Simulation summary

trigonal Ba2Be4Al2O9 (P3) | r²SCAN | calculated density: 4.53 g/cm^3 | formation energy ΔEcp relative to the most competing phases: 78 meV per atom | cohesive energy Ec: 6.09 eV/atom
orthorhombic UWB4 (Cmmm) | r²SCAN | calculated density: 12.17 g/cm^3 | cohesive energy Ec: 6.91 eV/atom | DOS at EF: 0.377 per eV per atom
orthorhombic Li4Sm3Ge4 (Immm) | GGA-PBE | calculated density: 5.88 g/cm^3 | formation energy ΔEcp relative to the most competing phases: -10 meV per atom | DOS at EF: 0.25 per eV per atom
orthorhombic La4N3F3 (Pmma) | r²SCAN | calculated density: 6.54 g/cm^3 | cohesive energy Ec: 5.92 eV/atom
TiGe2 (I4/mmm) | r²SCAN | calculated density: 6.66 g/cm^3 | cohesive energy Ec: 4.35 eV/atom | DOS at EF: 0.82 per eV per atom [experiment: TiGe2 (TiSi2 type, Fddd): density 6.69 g/cm³ (X-ray)]
tetragonal CuZnO2 (P42/mmc) | r²SCAN | calculated density: 5.87 g/cm^3 | formation energy ΔEcp relative to the most competing phases: 48 meV per atom
PBrCl2 (P-1) | r2SCAN+D4 | calculated density: 2.53 g/cm^3 | formation energy ΔEcp relative to the most competing phases: 6 meV per atom
tetragonal Co2O(PO4) (I41/amd) | GGA-PBE | calculated density: 4.34 g/cm^3 | formation energy ΔEcp relative to the most competing phases: 38 meV per atom | cohesive energy Ec: 5.07 eV/atom | DOS at EF: 0.35 per eV per atom
orthorhombic NaReH8 (Amm2) | r²SCAN | calculated density: 4.06 g/cm^3 | cohesive energy Ec: 2.78 eV/atom
monoclinic lanthanum diselenide (LaSe2) (P21/c) | r2SCAN+rVV10 | calculated density: 6.33 g/cm^3 | formation energy ΔEcp relative to the most competing phases: -11 meV per atom | cohesive energy Ec: 5.25 eV/atom
YAlC (P4/nmm) | r²SCAN | calculated density: 4.21 g/cm^3 | cohesive energy Ec: 5.54 eV/atom | DOS at EF: 0.22 per eV per atom
monoclinic LaBi(BO3)2 (Pc) | GGA-PBE | calculated density: 6.11 g/cm^3 | formation energy ΔEcp relative to the most competing phases: 26 meV per atom | cohesive energy Ec: 6.24 eV/atom
L21 Ru2TiGe | GGA-PBE | calculated density: 9.53 g/cm^3 | formation energy ΔEcp relative to the most competing phases: -167 meV per atom | cohesive energy Ec: 6.31 eV/atom | DOS at EF: 0.03 per eV per atom
Cu2O(PO4) (C2/c) | r²SCAN | calculated density: 4.66 g/cm^3 | formation energy ΔEcp relative to the most competing phases: 61 meV per atom | cohesive energy Ec: 4.57 eV/atom | DOS at EF: 0.18 per eV per atom
tetragonal ThNiSi (I41md) | BEEF-vdW | calculated density: 8.99 g/cm^3 | DOS at EF: 0.94 per eV per atom
BaSrAuCl2F3 (Cmme) | r²SCAN | calculated density: 5.23 g/cm^3 | formation energy ΔEcp relative to the most competing phases: 33 meV per atom | cohesive energy Ec: 4.56 eV/atom
TlFeSe2 (C2/m) | GGA-PBE | calculated density: 6.33 g/cm^3 | formation energy ΔEcp relative to the most competing phases: -18 meV per atom | cohesive energy Ec: 3.41 eV/atom
orthorhombic Na2CoMnO4 (Imma) | r²SCAN | calculated density: 4.76 g/cm^3 | cohesive energy Ec: 4.43 eV/atom
orthorhombic Tl2Ba2O5 (Ima2) | r²SCAN | calculated density: 7.72 g/cm^3 | formation energy ΔEcp relative to the most competing phases: -16 meV per atom | cohesive energy Ec: 4.26 eV/atom | DOS at EF: 0.05 per eV per atom
orthorhombic CaV2F6 (Fddd) | r²SCAN | calculated density: 3.51 g/cm^3 | formation energy ΔEcp relative to the most competing phases: 34 meV per atom | cohesive energy Ec: 5.26 eV/atom
RbKBa2F6 (P21/m) | r²SCAN | calculated density: 4.18 g/cm^3 | cohesive energy Ec: 4.72 eV/atom
trigonal Ca3Zn6Ga2N8 (P3m1) | r²SCAN | calculated density: 5.50 g/cm^3 | formation energy ΔEcp relative to the most competing phases: 47 meV per atom | cohesive energy Ec: 3.63 eV/atom
tetragonal Nb3Si (I-4) | GGA-PBE | calculated density: 7.43 g/cm^3 | formation energy ΔEcp relative to the most competing phases: 46 meV per atom | cohesive energy Ec: 6.79 eV/atom | DOS at EF: 0.76 per eV per atom [experiment: Nb3Si (Ti3P type, P42/n): density 7.52 g/cm³ (from lattice parameters)]
spinel mercury chromium sulfide | r²SCAN | calculated density: 5.27 g/cm^3 | formation energy ΔEcp relative to the most competing phases: -39 meV per atom | cohesive energy Ec: 3.60 eV/atom [experiment: density 5.32 g/cm³ (spinel)]